Calculated properties

## α-cristobalite SiO2(101) with 4.9 single silanols per nm², N atom (in C4H13MoN2; bonded to 2 C and Mo; N-C 1.45 to 1.46 Å, N-Mo 1.89 Å) of the adsorbed product of the step O-Mo(NMe2)3* → O-MoH(NMe2)2* + MeN=CH2 (earlier: Mo(NMe2)4 binds at O-H and loses NMe2 as HNMe2), coverage 0.61 per nm²
r2SCAN on r2SCAN+rVV10 geometries results
remark: not fully relaxed in its magnetic state; the product may have lower forms
Bader charge on N in the ground state: -1.18 e
Q_Bader of N (final state, incl. core-hole charge): -1.14 e
gain in QTAIM electron population of the adsorbate due to the core hole (exaggerates the charge transfer): 0.18

## reaction TaH2Cl(g) + e⁻ → TaH2⁺(g) + Cl(g) + 2e⁻
PBE0-D3(BJ)//ωB97X-D3(BJ) results
remark: not checked against measurements
0 K thermochemical limit for the reaction: 12.65 eV

## bare Ru(0001) versus amorphous Si3N4 with 4.3 NH2 and 4.3 NH per nm², initial uptake of bis(ethylcyclopentadienyl)ruthenium after the inhibitor benzotriazole (100 Pa; a layer with a one-molecule gap in each cell wherever it stays), precursor at 10 Pa
transition-state theory on optB88-vdW//r2SCAN+rVV10 (no better than guessing on published processes) results
remark: r2SCAN+rVV10 missed its lab check on sticking probabilities; first steps on ideal surfaces, not a film's selectivity; one patch of a glass that a learned potential made; the slab has a lower form; this approach missed its lab check on selectivity; uptake on Ru(0001) may be too high
base-10 logarithm of the uptake rate on Ru(0001) relative to Si3N4 at 250 °C: 19.4
base-10 logarithm of the uptake rate on Ru(0001) relative to Si3N4 at 350 °C: 17.2

## a-InGaZnO (In:Ga:Zn = 1:3:2), O atom (neighbours Ga at 1.78 Å (which has 4 O), Zn at 1.87 Å (4 O), Zn at 1.96 Å (4 O)), pristine, quenched model 3, 1 eV broadening, energies calibrated against the measured ZnO peak
r2SCAN with half a core hole results
remark: such values missed their lab check; a learned potential made the glass
O K-edge absorption onset at a cross section of 0.25 Mb: 532.25 eV
O K-edge XAS intensity-weighted average energy (IWAE, 528–548 eV): 539.20 eV
O K-edge XAS peak position (1st of 4 peaks): 534.6 eV
O K-edge photoabsorption peak location (no. 2 of 4): 537.1 eV
energy of the 3rd of 4 absorption maxima at the oxygen K edge: 538.8 eV
O K-edge XAS peak position (4th of 4 peaks): 541.4 eV

## wurtzite AlN (P63mc), interstitial B, charge +3, no free-carrier scattering, 1e20 defects/cm³, averaged over directions
PBEsol (partly with r2SCAN force constants) + T-matrix and Boltzmann transport results
remark: the same calculation in r2SCAN missed its lab check on dopants that give free carriers; the defect's scattering is probably a little low; from a small supercell, whose images affect the defect strongly
lattice thermal conductivity κL at 300 K with the defect modeled as a massless force-constant perturbation: 121 W m⁻¹ K⁻¹

## 3C-SiC (F-43m) with Sb on 6.25% of the Si sites (3.0×10²¹ cm⁻³), periodic array of neutral dopants, at the undoped r2SCAN lattice, no spin-orbit coupling
HSE06 on r2SCAN geometries results
remark: not checked against measurements
number of conduction-band electrons per donor: 1
calculated band gap of the pristine host: 2.223 eV

## Ta3S2 (Aem2), r²SCAN meta-GGA geometry, axes labelled b, a, c from longest to shortest
GGA-PBEsol results
remark: its Fermi surface is small, so slight doping could change this greatly
average Fermi velocity: 2.03 ×10⁵ m/s

## Si3Ge (P-4m2) with B on 12.5% of the Ge sites (1.5×10²¹ cm⁻³), ordered alloy, periodic array of neutral dopants, at the undoped r2SCAN lattice, no spin-orbit coupling
HSE06 on r2SCAN geometries results
remark: this method missed its lab check
m_opt,c of the pristine host under rigid-band hole doping to the same carrier concentration: 0.374 mₑ
rigid-band basal-plane (⊥ c) hole optical mass of the dopant-free host at the same carrier concentration: 0.375 mₑ

## Rh (Fm-3m)
LAK results
remark: not checked against measurements
resistivity–mean free path product, constant-λ approximation: 3.20 ×10⁻¹⁶ Ω m²

## gaseous Ga(hfac), name: (hexafluoroacetylacetonato)gallium
binary-encounter-Bethe (BEB) theory on Hartree-Fock orbitals with an ωB97M-V threshold results
remark: not checked against measurements
Maxwellian EII rate coefficient at kT_e = 2 eV: 2.2e-16 m³/s
Maxwellian EII rate coefficient at kT_e = 3 eV: 1.8e-15 m³/s
Maxwellian EII rate coefficient at kT_e = 5 eV: 1.3e-14 m³/s
Maxwellian EII rate coefficient at kT_e = 10 eV: 8.1e-14 m³/s

## a-InGaZnO4, H atom (of a hydroxyl; nearest O at 0.987 and 1.88 Å; its O has Zn at 2.04 Å (which has 4 O), Zn at 2.09 Å (5 O), In at 2.15 Å (6 O)) at interstitial H (charge +1; as a hydroxyl; nearest metals Zn at 2.4 Å, Zn at 2.5 Å, Zn at 2.6 Å, In at 2.7 Å and Zn at 2.9 Å)
HSE06 on r2SCAN geometries results
remark: such values missed their lab check, which had only other elements; a learned potential made the glass; includes a lasting rearrangement of the glass
NQCC C_Q for ²H: 0.227 MHz
quadrupolar asymmetry parameter ηQ: 0.03

## post-reaction complex of the ligand exchange IrF6 + AlCl3 → IrClF5 + AlCl2F in the gas phase, quartet PES
PW6B95-D3(BJ)//ωB97X-D3(BJ) results
remark: not checked against measurements; strong spin-orbit coupling is left out
enthalpy at 298 K with respect to the infinitely separated reactants: -192.6 kJ/mol

## gas-phase protolysis MoH2Cp2 + N2H4 → MoH2(NH2NH)Cp + CpH
ωB97M-V//ωB97X-D3(BJ) results
Eckart tunneling correction factor for the highest transition state at 100 °C: 2.7
Eckart tunneling correction factor for the highest transition state at 200 °C: 1.9
Eckart tunneling correction factor for the highest transition state at 300 °C: 1.5
Eckart tunneling correction factor for the highest transition state at 400 °C: 1.4

## the gas-phase reaction Ge(vinyl)4 → Ge(vinyl)3 + vinyl
CCSD(T)//PBE0-D3(BJ) results
remark: not checked against measurements
reaction enthalpy for bond cleavage at 298 K: 360.3 kJ/mol

## clean m-HfO2(001), surface Hf atom (bonded to 4 O, and to O of the adsorbate; 0.8 Å below the adsorbate-free surface's top heavy atom) beside intact adsorbed acetylacetone (enol), adsorption density 0.95 nm⁻²
PBEsol ΔSCF on r2SCAN+rVV10 geometries results
remark: its lab check passed, but had no case like this; the surface is metastable, as it has a lower form; its calibration, in a metal, may not carry over; at best metastable, as a reacted form is lower; a bond of the surface opens; less sure for a transition metal in a compound
EB(Hf 4f7/2) (adsorbate-free surface E_vac = 0, calibrated to one experimental line): 21.54 eV

## first transition state in the aqueous oxidation of the Si-H bond of Si(SiH3)2(OH)-H (a cluster model of silicon) by HO2⁻, 3 further explicit waters, etchant at 1 mol/L, multistep oxidation; at this point: Si-O forms
ωB97M-V/SMD//B3LYP-D4 results
Si–H(leaving group) Wiberg bond index: 0.84
IAO charge on the central Si atom: 0.73 e
leaving-hydrogen IAO charge: -0.22 e
Si-O WBO (bond being formed): 0.18